With r2SCAN+rVV10, we obtain for the La₂Pt₂In (100) surface (space group P4/mbm, no. 127) a work function of 3.64 eV.
Calculations on Ti₂Au₂C (space group P-3m1, no. 164) with r2SCAN meta-GGA yield a density of 11.32 g/cm³, an energy above competing phases of 42 meV/atom, a cohesive energy of 5.41 eV/atom and a states at Fermi level of 0.43 per eV per atom.
With r2SCAN+rVV10, we obtain for RbK₂NaMg₆Sn₂O₁₂ (space group Cmcm, no. 63) a density of 4.53 g/cm³, an energy above competing phases of 59 meV/atom and a cohesive energy of 4.72 eV/atom.
With r2SCAN+rVV10, we obtain for the (10-12) surface of Cs2Ba (space group P63/mmc) (remark: perhaps lowered by a distortion) a surface energy of 0.15 J/m2.
With r2SCAN meta-GGA, we obtain for CaHfTeO6 (space group Pna21) a calculated band gap of 3.87 eV.
With r2SCAN meta-GGA, we obtain for ordered Mg₀.₁₂₅Zn₀.₈₇₅O (space group P3m1, no. 156) a bulk modulus of 147 GPa.
Calculations on CuCd2GaS4 (space group P2) with r2SCAN meta-GGA yield a formation energy of -0.71 eV/atom.
Calculations on Sc4Hf3O12 (space group P1) with r2SCAN meta-GGA yield a density of 6.87 g/cm³, an energy above competing phases of 17 meV/atom and a cohesive energy of 7.46 eV/atom.
With r2SCANh, we obtain for TiZn₁₆Sn₇Si₈As₃₂ (space group P-4, no. 81) a formation energy of -0.29 eV/atom.
With G0W0 with spin-orbit coupling, we obtain for SrSnF₆ (space group R-3, no. 148) a calculated band gap of 9.89 eV.
Calculations on CsAgZnGeP₄ (space group I-4, no. 82) with r2SCAN+rVV10 yield a volume of 24.6 Å³/atom.
With r2SCAN+U, we obtain for Fe₁₂SiO₄(PO₄)₇ (space group P1, no. 1) a formation energy of -2.16 eV/atom.
With r2SCAN meta-GGA, we obtain for the IrPt₇Si₄ (111) surface (space group P-43m, no. 215) (remark: on the IrPt3 side of (111), next to Ir) a barrier to splitting gaseous CH4 in r2SCAN of 0.37 eV, a barrier to splitting adsorbed CH4 in r2SCAN of 0.50 eV, a transition-state energy for splitting CH4 in r2SCAN of 0.37 eV and an energy of CH4's fragments side by side in r2SCAN of -0.03 eV.
Calculations on Cd₂Zn₂PSeSBr (space group P222₁, no. 17) with HSE06 hybrid DFT yield a calculated least direct gap of 2.02 eV.
With r2SCAN+rVV10, we obtain for Zn₂Al₄Cr₃Te₁₂ (space group C2/m, no. 12) a density of 5.19 g/cm³, an energy above competing phases of 9 meV/atom, a cohesive energy of 3.35 eV/atom and a states at Fermi level of 0.33 per eV per atom.
Calculations on the Sr₃LuInO₆ (11-20) surface (space group R-3c, no. 167) with r2SCAN meta-GGA yield a surface energy of 0.93 J/m2.
Calculations on LiScMn2B8 (space group Pmc21) with a learned potential, on a structure that the potential relaxed and DFT didn't yield a volume by a learned potential, on a structure that it relaxed and DFT didn't of 8.57 Å³ per atom, a formation energy by a learned potential, on a structure that it relaxed and DFT didn't of -0.424 eV per atom and an energy above rivals by a learned potential, on a structure that it relaxed and DFT didn't of 72 meV per atom.
With HSE06 hybrid DFT, we obtain for AgCu2AsS4 (space group Pmn21) a calculated band gap of 1.55 eV.
Calculations on In₂Ti₂O₇ (space group C2/m, no. 12) with r2SCAN meta-GGA yield a magnetic moment of 0.00 μB/atom.
With rev-vdW-DF2, we obtain for Tl₂CaTe₂ (space group R-3m, no. 166) a density of 6.73 g/cm³ and an energy above competing phases of 36 meV/atom.
With r2SCAN meta-GGA, we obtain for a neutral missing O atom in Ca₂AlNbO₆ (space group R3, no. 146) (under oxygen-rich conditions) a formation energy of 6.51 eV.
With HSE06 hybrid DFT, we obtain for AlRuO₃ (space group R32, no. 155) a bulk modulus in HSE06 of 268 GPa, a shear modulus in HSE06 of 147 GPa and a Young's modulus in HSE06 of 372 GPa.
Calculations on CaMgAlPN₄ (space group Pc, no. 7) with DD-r2SCANH yield an excess of the least direct gap over the band gap by DD-r2SCANH of 0.00 eV.
With r2SCAN meta-GGA, we obtain for the (0001) surface of Pd3Cu3Zn2Al4 (space group P-3m1) a surface energy of 1.48 J/m2.